Simulation summary

We ran rev-vdW-DF2 on subsurface interstitial O under the Si/Ti-terminated C54-TiSi$_{2}$(131) surface (axes a < b < c, the most weakly bound atom of an adsorbed layer of 9.5 O atoms/nm² (7 per cell), with the others left on the surface, most stable site 2.15 to 4.3 Å deep) and found that its height h of O above the top atoms of the bare surface is -2.74 Å, its shortest O–Si distance is 1.81 Å, its shortest O–Ti distance is 1.99 Å, its distance between O and its nearest O neighbour in the adsorbed layer is 4.34 Å and its O Bader charge is -1.60 e.
When oxygen interstitial in the subsurface region of W(110) (the most weakly bound atom of an adsorbed layer of 5.3 O atoms/nm² (3 per cell), with the others left on the surface, most stable site up to 2.15 Å deep) is calculated with rev-vdW-DF2 (remark: metastable, as a structure with another adatom moved lies lower), the height h of O above the top atoms of the bare surface is -0.67 Å, the shortest O–W distance is 1.97 Å, the distance between O and its nearest O neighbour in the adsorbed layer is 2.71 Å and the O Bader charge is -1.23 e.
When O/NiSi(010) (Ni–Si-terminated surface) (axes b < a < c, 1.7 O atoms/nm², most stable site) is calculated with rev-vdW-DF2, the height h of O above the top atoms of the bare surface is 1.04 Å, the shortest O–Si distance is 1.72 Å and the O Bader charge is -1.53 e.
When oxygen interstitial in the subsurface region of Ru(0001) (the most weakly bound atom of an adsorbed layer of 15.7 O atoms/nm² (9 per cell), with the others left on the surface, most stable site 2.15 to 4.3 Å deep) is calculated with rev-vdW-DF2, the height h of O above the top atoms of the bare surface is -2.64 Å, the shortest O–Ru distance is 1.89 Å, the distance between O and its nearest O neighbour in the adsorbed layer is 4.40 Å and the O Bader charge is -0.92 e.